Computed values

HSE06 gives interstitial C in α-quartz SiO2 (space group P3221) (charge -1, spin 1/2, about C1 symmetry, nucleus: Si with 5 O at 1.64 to 1.84 Å, 3.01 Å from the atom with the most spin) (remark: the isotropic part lacks core polarization) a principal ²⁹Si hyperfine value (smallest in size) of -30.9 MHz, a principal ²⁹Si hyperfine value (middle in size) of -31.1 MHz and a principal ²⁹Si hyperfine value (largest in size) of -40.7 MHz.
HSE06 predicts that a Zr_i center in diamond cubic elemental silicon (charge +2, spin 1, about C3v symmetry, nucleus: Si with 4 Si at 2.35 to 2.53 Å and 1 Zr at 2.79 Å, 2.79 Å from the atom with the most spin, mean of 3 alike) (remark: the isotropic part lacks core polarization) has a principal ²⁹Si hyperfine value (smallest in size) of -1.02 MHz, a principal ²⁹Si hyperfine value (middle in size) of 5.56 MHz and a principal ²⁹Si hyperfine value (largest in size) of 6.10 MHz.
HSE06 predicts that the B_Si–O_N pair in β-trisilicon tetranitride (charge -1, spin 1/2, on the N site with 3 Si at a mean 1.74 Å, about C1 symmetry, nucleus: Si with 4 N at 1.72 to 1.76 Å, 3.1 Å from the atom with the most spin) (remark: this charge is never the stable one; the isotropic part lacks core polarization) has a principal ²⁹Si hyperfine value (smallest in size) of -84.2 MHz, a principal ²⁹Si hyperfine value (middle in size) of -84.4 MHz and a principal ²⁹Si hyperfine value (largest in size) of -96.1 MHz.
HSE06 gives As on Si's site next to O on C's site in 4H-SiC (space group P63mc) (4H polytype, charge +2, spin 1/2, on the hexagonal site of C and the quasi-cubic site of Si, about Cs symmetry, nucleus: Si with 4 C at 1.86 to 1.89 Å, 2.97 Å from the atom with the most spin, mean of 2 alike) (remark: the isotropic part lacks core polarization) a principal ²⁹Si hyperfine value (smallest in size) of -26.2 MHz, a principal ²⁹Si hyperfine value (middle in size) of -27.0 MHz and a principal ²⁹Si hyperfine value (largest in size) of -36.5 MHz.